## CrNiRu3 (P21/m)
r²SCAN results
formation enthalpy: 0.07 eV/atom

## Nd2InGe2 (#127)
r²SCAN results
formation enthalpy: -0.84 eV/atom

## RbPbNpO6 (#74)
r²SCAN results
formation enthalpy: -1.98 eV/atom

## Ta2CrRh (#123)
r²SCAN results
formation enthalpy: -0.25 eV/atom